Computed values

* Ca4GaO8Ta (Cmmm, No. 65): HSE computed direct band gap 5.285 eV, median energy of optical transitions 9.870 eV
* CdHg2La (Fm-3m, No. 225): DFT-LDA computed E_gap 0.00 eV